First-principles data

compound & symmetry & experiment & theory & remark & ΔHf [eV/atom] \\
\hline
diantimony trisulfide & Pnma & formation enthalpy -36 kcal/mol (298 K) & PBE+D3(BJ) & - & -0.40 \\
YNbN2S & P-6m2 & - & DFT-PBEsol & - & -1.50 \\
TaMoCN & P3m1 & - & revPBE & doubtful: it includes the strain energy of another functional's geometry & -0.37 \\
SiGeO4 & C2221 & - & DFT-PBE & doubtful: it includes the strain energy of another functional's geometry & -2.19 \\
Sc2InN3 & I4/mmm & - & DFT-PBEsol & doubtful: it includes the strain energy of another functional's geometry & -1.30 \\
BaNbO3 & Pm-3m & - & SCAN & doubtful: it includes the strain energy of another functional's geometry & -3.19 \\
Cd2HgCl6 & C2/m & - & PET-OMat-S+D3(BJ) (machine-learned potential) & - & -1.17 \\
thallium arsenic selenide & R3m & - & DFT-PBE & doubtful: it includes the strain energy of another functional's geometry & -0.30 \\
InGa4P5 & Cm & - & DFT-PBEsol & - & -0.35 \\
AgAlSeS & I2_12_12_1 & - & MACE-MPA-0 (machine-learned potential) & - & -0.69 \\
Bi4O4TeSe & Cmmm & - & DFT-r2SCAN & - & -0.99 \\
ordered Si0.5Ge0.5 & P6_3mc & - & SevenNet-0 (machine-learned potential) & - & -0.01 \\